{"compound": "clean Mo(110)", "system": "reaction Mo(NtBu)2(NMe2)2 → Mo(NtBu)(NMe2)2* + NtBu* (Mo(NtBu)2(NMe2)2 = bis(tert-butylimido)bis(dimethylamido)molybdenum) at a full inhibitor layer of bis(dimethylamino)dimethylsilane (bound by SiMe2(NMe2)2 → SiC6H17N2* + ½ H2; 2.0 per nm²), less one molecule per cell,, 1.54 nm² supercell, gas pressure 10 Pa", "method": "transition-state theory on optB88-vdW//r2SCAN+rVV10", "remark": "not checked against measurements; an unconfirmed saddle; the inhibitors move aside, over an unknown barrier; with estimated vibrations", "E_a(from adsorbed state, 250 °C) in the Arrhenius rate law [eV]": 0.24, "log10 k_fwd (k_fwd in s⁻¹, adsorbed reactant) at 250 °C": 10.8, "log10 of the backward rate constant (s⁻¹) at 250 °C": 6.9, "log10 of the one-way (forward) rate per site in s⁻¹ at 250 °C, with no reverse reaction": 4.1}
{"compound": "monoclinic hafnium oxide", "system": "O self-interstitial next to a Ti-for-Hf substitution (O_{i}–Ti_{Hf}), lowest formation energy configuration for each q", "method": "r²SCAN", "remark": "not checked against measurements", "trace of the relaxation volume tensor for q = -2, E_F at the VBM [Å³]": -2.3, "trace of the relaxation volume tensor for q = -2, E_F at the CBM [Å³]": -4.0, "biaxial strain coefficient of the formation energy ((001) plane, tensile strain positive) in charge state -2, Fermi energy at the valence-band maximum [meV/%]": 97, "slope of defect formation energy vs. tensile strain, uniaxial stress along [100], charge -2, Fermi level at the valence band edge [meV/%]": 20}
{"compound": "amorphous Ga-Zn mixed oxide with a molar Ga-to-Zn ratio of 1:5", "system": "Zn atom (bonded to 4 O at 1.96 to 2.10 Å), melt-quench model no. 1, without defects", "method": "LAK on r2SCAN geometries", "remark": "such values missed their lab check; a learned potential made the glass", "zinc-67 quadrupolar coupling C_Q [MHz]": 26.9}
{"compound": "silicon", "system": "Si self-interstitial (Si_{i}), charge +1, spin 1/2, about C3v symmetry, nucleus: Si with 5 Si at 2.35 to 2.52 Å, 2.52 Å from the atom with the most spin, mean of 3 alike", "method": "HSE06", "remark": "this charge is never the stable one; the isotropic part lacks core polarization", "isotropic hyperfine interaction with the ²⁹Si nucleus [MHz]": -3.35, "anisotropic HF interaction constant b for ²⁹Si (defined by A∥ = a + 2b) [MHz]": -0.65}
{"compound": "(101) surface of α-cristobalite SiO2 with a single-silanol density of 4.9 nm⁻²", "system": "etch step (*O)TiF3 + HF(g) → *OH + TiF4(g) (HF breaking the last Ti-O back bond; once the site has reacted with 2 HF; Ti in place of the reacting Si atom; the site also has a dative bond to *OH), periodic slab with a lateral area of 1.63 nm²", "method": "r2SCAN+rVV10", "remark": "not checked against measurements; a better way to the gas may need less", "desorption energy of the gas-phase product [eV]": 0.68}
{"compound": "clean W(110)", "system": "reaction [C2H5S]* + HfCl4 → Cl* + [C2H5S]HfCl3 at a full inhibitor layer of ethanethiol (bound by EtSH → C2H5S* + ½ H2; 6.1 per nm²), lateral cell area: 1.48 nm²", "method": "optB88-vdW//r2SCAN+rVV10", "remark": "not checked against measurements; the separated products may be too high", "ΔE_r for non-interacting reactants going to non-interacting products [eV]": 1.57}
{"compound": "c-indium oxide", "system": "F interstitial next to a Ge-for-In substitution (F_{i}–Ge_{In}), charge +1, spin 1/2, on the In site with 6 O at a mean 2.18 Å, about C1 symmetry, nucleus: Ge with 6 O at 1.86 to 2.00 Å, part of the defect, 1.89 Å from the atom with the most spin", "method": "r2SCAN on HSE06 geometries", "remark": "a lower, rearranged state exists; the isotropic part lacks core polarization", "isotropic ⁷³Ge hyperfine constant [MHz]": 13.9, "b(⁷³Ge) (hyperfine tensor with A∥ = a + 2b) [MHz]": 0.41}
{"compound": "reaction [B(OH)3] + C2H2O4 ⇌ [B(C2O4)(OH)(H2O)] + H2O in aqueous solution", "system": "ligand, in any protonation state: oxalate", "method": "ωB97M-V/C-PCM//B3LYP-D4 with no outer waters", "remark": "not checked against measurements, and ωB97M-V/SMD's mean absolute error on binding constants is 8.1 log units", "base-10 logarithm of the equilibrium constant at 25 °C": -6.3}
{"compound": "low-k organosilicate glass (SiCOH) with a 2:3 CH3:Si ratio (Si27C18O45H54 supercell)", "system": "one Kr atom, one amorphous cell, at the diffusion path's bottleneck, nearest atom 2.53 Å from its center in the gas-free matrix, minimum penetrant–matrix distance Kr–H 2.77 Å", "method": "r2SCAN on r2SCAN+rVV10 geometries", "remark": "not checked against measurements; the glass is a bond-switching model", "bottleneck energy of the easiest permeation path through the glass, relative to the permeant in vacuum [eV]": 0.44, "energy barrier for diffusion along the easiest path through the glass (highest point minus lowest-energy site) [eV]": 0.48}
{"compound": "Al/Ir-terminated IrAl(110) with adsorbed AlCl3", "method": "RPBE//rev-vdW-DF2", "remark": "the same calculation in rev-vdW-DF2 missed its lab check", "adsorption energy (negative values indicate binding) [eV]": -1.08, "reaction energy of formation from solid aluminum, gaseous HCl and gaseous H2 [eV]": -3.97}
{"compound": "gaseous AlMe2(OiPr)⁺", "system": "doublet, cation of: isopropoxodimethylaluminium (DMAI)", "method": "ωB97X-D3(BJ)", "minimum center–ligand bond length r(Al–C) [Å]": 1.930, "max. central atom-ligand distance d(Al-C) [Å]": 2.203, "Al-O internuclear distance [Å]": 1.617, "angle C-Al-C [degrees]": 106, "minimum C-Al-O angle [degrees]": 109, "maximum C–Al–O valence angle [degrees]": 145}
{"compound": "F-43m 3C-SiC with Sn impurities filling 3.7% of the Si sites (N_Sn = 1.8×10²¹ cm⁻³)", "system": "periodically repeated neutral dopants, lattice constants fixed at the undoped r2SCAN values, no SOC", "method": "HSE06 on r2SCAN geometries", "remark": "not checked against measurements", "doping-induced shift of the lowest VBM-derived level [eV]": -0.550, "spectral weight carried by the lowest component of the split valence band maximum [%]": 9, "valence band edge shift due to doping (second split component from the bottom) [eV]": 0.057, "spectral weight in the next-to-lowest level arising from valence band edge splitting [%]": 88}
{"compound": "(111)-oriented TiN with O on every N site of the next growth layer and H attached to one of every three such O atoms", "system": "surface Ti atom (bonded to 2 O and 3 N, and to O of the adsorbate; 1.2 Å below the adsorbate-free surface's top heavy atom; one of 2 alike) beside reacted O3 (split into O (on Ti) and O2 (on Ti)), coverage 1.08 × 10¹⁴ cm⁻²", "method": "RPBE ΔSCF on r2SCAN+rVV10 geometries", "remark": "its lab check passed, but had no case like this; an idealized termination; its calibration, in a metal, may not carry over; other products may be lower", "Ti 2p3/2 BE (vs. E_F, one-point calibration to experiment) [eV]": 455.07}
{"compound": "transition state for diffusion of F into the Si-terminated C54-TiSi2(111) surface", "system": "axes a < b < c, the most weakly bound atom of an adsorbed layer of 4.4 F atoms/nm² (3 per cell), with the others left on the surface, between its most stable site up to 2.15 Å deep and that 2.15 to 4.3 Å deep", "method": "rev-vdW-DF2", "remark": "the clean surface is partly reconstructed", "vertical position of F above the clean surface's outermost atoms [Å]": -2.88, "nearest F–Si separation [Å]": 1.99, "nearest F–Ti separation [Å]": 2.04, "distance from F to its nearest F neighbor in the adlayer [Å]": 5.30, "atoms-in-molecules (AIM) charge of fluorine [e]": -0.91}
{"compound": "vanadium disilicide", "space_group": "P6_222", "system": "vanadium-on-Si antisite", "method": "PBEsol + dilute-defect thermodynamics with r2SCAN vibrations", "remark": "not checked against measurements", "log₁₀ of the thermal-equilibrium defect concentration per lattice site at 400 °C at exact stoichiometry": -14.9, "base-10 logarithm of the equilibrium number of defects per lattice site at 400 °C in off-stoichiometric material with 0.2 at.% excess silicon": -33.1, "base-10 logarithm of the equilibrium number of defects per lattice site at 400 °C in off-stoichiometric material with 0.2 at.% excess vanadium": -2.7}
{"compound": "reaction N2* → 2 N* on Si-terminated CoSi2(111) precovered with 16.1 Si per nm²", "system": "simulation cell of 1.12 nm² in the surface plane", "method": "r2SCAN+rVV10//rev-vdW-DF2", "remark": "the same calculation in rev-vdW-DF2 missed its lab check on clean surfaces' barriers; the surface itself rearranges", "forward barrier E_a,fwd, referenced to the adsorbed reactant [eV]": 1.70, "transition-state energy referenced to the vapour-phase reactant [eV]": 1.61, "E_TS(covered) − E_TS(clean), both relative to the gas phase [eV]": -0.42}
{"compound": "indium phosphide", "space_group": "F-43m", "system": "substitutional Se on the P site at the (111) intrinsic stacking fault, q = +1", "method": "HSE06 on r2SCAN geometries (VASP)", "remark": "not checked against measurements; uncertain by about 0.005 eV from the potential step across the fault", "dopant segregation energy at the site closest to the fault plane, taken from the side of the polar fault with the lower dopant energy, negative values meaning segregation is favored [eV]": 0.011, "dopant segregation energy at the most favorable site near the fault, taken from the side of the polar fault with the lower dopant energy, negative values meaning segregation is favored [eV]": -0.007}
{"compound": "β-Si3N4(0001) with 6.0 OH and 6.0 NH per nm², carrying the product of Mo(CO)6 → Mo(CO)5* + CO", "system": "reaction Mo(CO)5* + H2 → Mo(CO)5(H2) (which leaves the surface), 1.50 nm² supercell, gas pressure 10 Pa", "method": "transition-state theory on ωB97M-V//r2SCAN+rVV10", "remark": "not checked against measurements; the saddle may be that of another motion; the slab has a lower form", "log10 of the site-normalized net reaction rate in s⁻¹ at 150 °C, with competing channels neglected": -2.1, "log10 of the site-normalized net reaction rate in s⁻¹ at 250 °C, with competing channels neglected": -0.8, "log10 of the site-normalized net reaction rate in s⁻¹ at 350 °C, with competing channels neglected": 0.1, "log10 of the site-normalized net reaction rate in s⁻¹ at 450 °C, with competing channels neglected": 0.7}
{"compound": "monoclinic (P21/c) ZrO2 with Lu on 12.5% of the cation sites and Ta on 12.5% of the cation sites", "system": "stress-free, one quasi-random Zr24Lu4Ta4O64 cell", "method": "LDA", "remark": "not checked against measurements", "shortest lattice parameter of the pseudocubic cell [Å]": 5.077, "length of the middle pseudocubic axis [Å]": 5.182, "longest edge of the pseudocubic cell [Å]": 5.226}
{"compound": "amorphous InGaZnO4 with a low mass density of 5.24 g cm⁻³", "system": "O atom (bonded to 2 In and 1 Zn; 3.59 Å from the defect) at an O vacancy holding one H (charge +1; as H on metal; the missing O was bonded to 1 In and 2 Zn; nearest metals In at 1.9 Å, Zn at 2.2 Å, Zn at 2.3 Å, Zn at 3.3 Å and In at 4.1 Å)", "method": "HSE06 on r2SCAN geometries", "remark": "such values missed their lab check; a learned potential made the glass; includes a lasting rearrangement of the glass", "electric quadrupole coupling constant C_Q of the O-17 nucleus [MHz]": 2.59}
{"compound": "SiH4 on hydroxyl-covered α-Al2O3 (1-102) with μ1-OH and bridging OH densities of 4.1 and 4.1 nm⁻², respectively", "system": "molecular adsorption, coverage 0.82 nm⁻²", "method": "rev-vdW-DF2//r2SCAN+rVV10", "remark": "not checked against measurements", "E_ads (negative for stable adsorption) [eV]": -0.43}
{"compound": "dissociation of [BiF2(H2O)5]⁺ into [BiF2(OH)(H2O)2], 2 H2O and H⁺ in aqueous solution", "method": "r2SCAN-D4/SMD//B3LYP-D4 with 12 explicit outer waters", "remark": "the same calculation in ωB97M-V/SMD missed its lab check; the method's mean absolute error on like measurements is 2.6 log units", "acid dissociation constant (pKa) at 25 °C": 1.5}
{"compound": "bare Cu(111)", "system": "reaction Hf(OtBu)4 → C16H35HfO4* + H* (by C-H scission; Hf(OtBu)4 = tetrakis(tert-butoxo)hafnium) at a full inhibitor layer of pyridine (bound by pyridine → C5H4N* + ½ H2; 4.7 per nm²), 1.48 nm² cell", "method": "r2SCAN+rVV10", "remark": "not checked against measurements; the inhibitors move aside, over an unknown barrier", "reaction energy with the products still adsorbed, referenced to the separated reactants [eV]": 2.04}
{"compound": "Pca2_1 Hf0.5Zr0.5O2 (001) slab in vacuum (6 cation layers)", "system": "polar axis c, Hf and Zr in alternate planes, at +1.5% biaxial strain, with 1 × (OH⁻ added on the positive face and H⁺ added on the negative face) per 27 Å² cell", "method": "one-shot HSE06 on r2SCAN+rVV10 orbitals and geometries", "remark": "not checked against measurements; sensitive to the arrangement of H; the k-mesh can miss a band edge", "electron affinity E_vac − E_C (bulk E_C, surface with positive bound polarization charge) [eV]": 1.84, "EA (bulk band edge, negative polar face) [eV]": 1.49}
{"compound": "wz-AlN:Mg,Ti with 8.33% Mg and 8.33% Ti as percentages of all cation sites", "system": "(0001) film, +2% epitaxial strain, one Al40Mg4Ti4N48 SQS supercell", "method": "r2SCAN+rVV10", "density [g/cm³]": 3.229, "effective polar optical phonon frequency in the plane normal to c [1/cm]": 620, "effective polar phonon frequency along c [1/cm]": 537}
{"compound": "SrTiO3 perovskite", "system": "monodomain P-1 phase under (111) epitaxial strain of -2%, referred to pseudocubic axes a ≤ b ≤ c, fixed-strain response at 0 K", "method": "r2SCAN+rVV10 with PBEsol's Born charges and ε∞", "remark": "this method missed its lab check; omits the quantum motion that keeps real SrTiO3 non-polar", "out-of-plane ε_r between E = −1 and +1 MV/cm": 223, "out-of-plane induced polarization at 1 MV/cm [μC/cm2]": 19.66, "out-of-plane energy storage density at 1 MV/cm [J/cm³]": 7.32}
{"compound": "isolated neutral Be–Cd atom pair", "system": "most stable electronic state found, E = 0 for the dissociated atoms", "method": "scalar-relativistic CCSD(T)", "remark": "not checked against measurements", "interatomic potential at 0.125 Å [eV]": 8806.4, "interatomic potential at 0.15 Å [eV]": 6400.1, "interatomic potential at 0.2 Å [eV]": 3797.1, "interatomic potential at 0.25 Å [eV]": 2433.9, "interatomic potential at 0.3 Å [eV]": 1609.6, "interatomic potential at 0.35 Å [eV]": 1098.7}
{"compound": "bare Si(001)-2×1 surface with one Ge atom buried just below the reaction site", "system": "reaction AsH3(g) → AsH2* + H* (dissociative adsorption) at the two atoms of one dimer (bare Si and bare Si), 2.36 nm² slab cell", "method": "rev-vdW-DF2//r2SCAN+rVV10", "remark": "r2SCAN+rVV10 missed its lab check on barriers", "barrier height referenced to the adsorbed state [eV]": 0.57, "E_TS − E(separated reactants) [eV]": -0.31, "E_a,rev [eV]": 1.98}
{"compound": "gaseous GeMe2(OAc)", "system": "name: (acetato)dimethylgermanium", "method": "ωB97M-V//ωB97X-D3(BJ)", "remark": "not checked against measurements", "adiabatic ionization potential [eV]": 5.63}
{"compound": "In-Ga-Zn oxide (amorphous, 1:3:6 metal atomic ratio)", "system": "O atom (of a hydroxyl; neighbours Zn at 2.08 Å (which has 5 O), Zn at 2.15 Å (5 O), In at 2.32 Å (6 O); H at 0.966 Å; 0.97 Å from the defect) at interstitial H (charge +1; as a hydroxyl; nearest metals Zn at 2.5 Å, Zn at 2.5 Å, Zn at 2.5 Å, In at 2.6 Å and Zn at 3.1 Å)", "method": "HSE06 ΔSCF on r2SCAN geometries", "remark": "a learned potential made the glass; without the cell's charged background, about 0.2 eV higher per unit of positive charge", "ΔE_B(O 1s) with respect to the pristine-film O average [eV]": 1.24}
{"compound": "amorphous form of Ga2O3", "system": "O atom (bonded to 3 Ga; 3.87 Å from the defect) at interstitial H (charge -1; as H on metal; nearest metals Ga at 1.6 Å, Ga at 2.8 Å, Ga at 2.9 Å, Ga at 3.0 Å and Ga at 3.2 Å)", "method": "HSE06 on r2SCAN geometries", "remark": "such values missed their lab check; a learned potential made the glass; usually not the lowest form at this charge", "electric quadrupole coupling constant C_Q of the O-17 nucleus [MHz]": 5.58}
{"compound": "gaseous WFCl5⁻", "system": "doublet, anion of: pentachlorofluorotungsten", "method": "ωB97X-D3(BJ)", "W-F internuclear distance [Å]": 1.850, "minimum center–ligand bond length r(W–Cl) [Å]": 2.304, "max. central atom-ligand distance d(W-Cl) [Å]": 2.344, "smallest Cl–W–Cl bond angle [degrees]": 90, "θ_max(Cl–W–Cl) [degrees]": 179, "minimum Cl-W-F angle [degrees]": 89}